With transition-state theory on ωB97M-V//r2SCAN+rVV10, we obtain for the reaction O-H* + Hf(OtBu)4 → O-Hf(OtBu)3* + tBuOH (Hf(OtBu)4 = tetrakis(tert-butoxo)hafnium) on a-HfO2 with an OH site density of 6.7 sites/nm² (2.39 nm² cell, gas at 10 Pa) (remark: not checked against measurements; includes a surface proton's move; one patch of a glass that a learned potential made) an Ea for desorption of the gaseous product (Arrhenius, 250 °C) of 0.82 eV and a log10 k_des (k_des in s⁻¹) for the gaseous product at 250 °C of 11.2. Calculations on gaseous SnH2(OMe)2⁺ (doublet, cation of: dihydridodimethoxotin) with ωB97X-D3(BJ) yield a Sn–H interatomic distance (central atom to ligand) of 1.676 Å, a center-to-ligand d_min(Sn–O) of 1.908 Å, a max. central atom-ligand distance d(Sn-O) of 2.197 Å, a H–Sn–H angle of 129 deg, a smallest H–Sn–O valence angle of 96 deg and a largest H–Sn–O bond angle of 115 deg. With LAK ΔSCF on r2SCAN geometries, we obtain for a Ga atom (neighbours O at 1.84, 1.85 and 1.89 Å; H at 1.55 Å; nearest metal Ga at 3.00 Å; 1.55 Å from the defect) at an O vacancy holding one H (charge -1; as H on metal; the missing O was bonded to 2 In and 1 Ga; nearest metals Ga at 1.8 Å, In at 2.2 Å, In at 2.4 Å, Ga at 3.4 Å and Zn at 3.5 Å) in amorphous mixed oxide of indium, gallium and zinc in the atomic proportions 3:1:2 (remark: not checked against measurements; a learned potential made the glass; it may ionize in a larger cell; metals trap two of the electrons, and in HSE06 such forms are almost never as stable as charge +1; without the cell's charged background, about 0.2 eV higher per unit of positive charge) a Ga 2p chemical shift in binding energy, referenced to the average of all Ga sites in the defect-free film of -0.08 eV. With rev-vdW-DF2, we obtain for Mo(HBr)(NH)/β-Mo2N(001) (mixed Mo/N termination) a net atoms-in-molecules (AIM) charge of the adsorbate of -0.34 e, a work function shift on adsorption at 1 adsorbate per 1.08 nm² of -0.65 eV and a highest-frequency harmonic mode of the adsorbate of 3379 cm-1. Calculations on the aqueous cleavage of the B-O bond of B(OH)2-OSi(OH)3 (a cluster model of borosilicate glass) by acetic acid (3 further explicit waters, etchant at 1 mol/L, associative path) with ωB97M-V/C-PCM//B3LYP-D4 (remark: this method missed its lab check; the change with temperature is unreliable) yield a log10 of the reaction rate per bond in 1/s from the Eyring equation at 80 °C with 1 M etchant of 1.4. With r2SCAN-D4//ωB97X-D3(BJ), we obtain for the gas-phase ligand exchange Cu(acac)2 + SiH2Cl2 → Cu(acac)Cl + SiH2ClOC(CH3)(CHC(CH3)(O)) (acac: acetylacetonate) (remark: not checked against measurements) a heat of reaction ΔH at 298 K of 33.5 kJ/mol. With r2SCAN+rVV10, we obtain for a vacuum-separated Hf0.5Zr0.5O2 (010) slab containing 2 cation planes and constructed from the antipolar orthorhombic structure (space group Pbca) (indexed on a 10.0 × 5.2 × 5.1 Å cell, Hf and Zr in alternate planes, bare) (remark: not checked against measurements; the film left that phase as it relaxed, and what it became depends on the search) an average bond length of 2-fold coordinated O at the surface with the higher vacuum level of 1.95 Å, a mean Bader charge qB of oxygen with 2 cation neighbours at the face where the vacuum level is higher of -1.21 e, an average bond length of 4-fold coordinated O at the surface with the higher vacuum level of 2.18 Å and a mean Bader charge qB of oxygen with 4 cation neighbours at the face where the vacuum level is higher of -1.36 e. With LAK on r2SCAN geometries, we obtain for a Zn atom (bonded to 5 O; to 4 O without the defect; 2.99 Å from the defect) at an O vacancy (charge +2; the missing O was bonded to 1 In, 1 Ga and 1 Zn; nearest metals Zn at 2.4 Å, In at 2.5 Å, Ga at 2.7 Å, Zn at 3.0 Å and In at 3.2 Å) in low-density non-crystalline InGaZnO4 (mass density 5.53 g/cm³) (remark: such values missed their lab check; a learned potential made the glass) a C_Q(⁶⁷Zn) of -21.2 MHz. Calculations on the reaction SiH2* → SiH* + H* (decomposition of an adsorbed fragment; the group's H moves to a surface Si atom that is two bonds from its site) bridging the two atoms of one dimer (Si and Si) on otherwise clean Si(001)-2×1, strained by −1.5% in its plane (2.29 nm² cell) with rev-vdW-DF2//r2SCAN+rVV10 (remark: not checked against measurements; the path was followed in a higher electronic state) yield an energy of reaction of 0.19 eV. With transition-state theory on RPBE//r2SCAN+rVV10, we obtain for the etch step (*O)3SiF + H2O(g) → (*O)2SiF(OH) + *OH (H2O breaking the Si-O back bond) on amorphous SiO2 with a surface OH concentration of 4.1 × 10¹⁴ cm⁻² (at a site where one Si atom starts bonded to F at 1.59, O at 1.60, O at 1.63, O at 1.63 Å, 1.45 nm² cell) (remark: r2SCAN+rVV10 missed its lab check on barriers; one patch of a glass that a learned potential made; one site of one small amorphous model; the reference surface relaxed to a lower form; the surface is metastable, as it has a lower form) a log10 of the reaction rate per free site (s⁻¹) from the gas at 1 Torr and 250 °C of -9.5, a log10 of the reaction rate per free site (s⁻¹) from the gas at 1 Torr and 600 °C of -5.1, a log10 of the kinetic constant in s⁻¹ for the adsorbed molecule passing over the barrier at 25 °C of -12.3, a log10 of the kinetic constant in s⁻¹ for the adsorbed molecule passing over the barrier at 250 °C of -2.0 and a log10 of the kinetic constant in s⁻¹ for the adsorbed molecule passing over the barrier at 600 °C of 3.4. Calculations on the intermediate in the aqueous cleavage of the B-N bond of B(OH)2-NHB(NH2)2 (a cluster model of boron nitride) by HF (3 further explicit waters, etchant at 1 mol/L, associative path; at this point: adduct) with B3LYP-D4/C-PCM yield an interatomic distance r(B-N) for the bond to the departing group of 1.649 Å, a new-bond length d(B–F) of 1.429 Å and an angle between the newly formed bond and the leaving-group bond of 103 deg. Calculations on the Si(OH)2O(SiH2O)2 ring + OH⁻ reaction (aqueous, Si-O cleavage at Si(OH)2-O, strained SiO2 cluster model) (3 further explicit waters, etchant at 1 mol/L, an alternative to the lowest path found, associative path) with ωB97M-V/C-PCM//B3LYP-D4 (remark: this method missed its lab check) yield an activation free energy at 25 °C (largest rise from the reactants or any earlier minimum) of 64.9 kJ/mol.